Simulation summary

* NbW6 (space group C2/m), +2% biaxial strain in the (001) plane: WC density of states within about 0.2 eV of the Fermi level 0.383 states/eV per atom
* cubic YHfFe₄ (space group No. 216): DFT-r2SCAN density of states within about 0.2 eV of the Fermi level 0.342 states/eV per atom, spin polarisation near the Fermi level -24.40 %, largest spin moment on one atom 2.305 μB